Ba2CuZn [P63/mmc], (10-10)-oriented surface, slab thickness = 3.9 Å by r2SCAN → electron work function 2.71 eV
Sn2Sb3O10 [C2/m] by r2SCAN → lattice parameter a 5.458 Å, length of lattice vector b 14.51 Å, unit cell dimension c 5.094 Å, calculated density 6.316 g/cm³, mean nearest-neighbour distance 2.039 Å, β (conventional cell) 96.07 degrees